{"compound": "bcc Co", "method": "PBEsol", "remark": "doubtful: the cell is unstable against strain in DFT", "elastic constant C11 [GPa]": 209.3, "elastic constant C12 [GPa]": 250.1, "elastic constant C44 [GPa]": 156.5}